1. InGaZnO$_{4}$ quenched into the amorphous state at 3 K ps⁻¹, Zn atom (bonded to 4 O at 1.92 to 2.06 Å), non-defective cell, melt-quench realization 5: r2SCAN (remark: such values missed their lab check; a learned potential made the glass) electric quadrupole interaction constant C_Q(⁶⁷Zn) 24.7 MHz, electric field gradient asymmetry parameter 0.35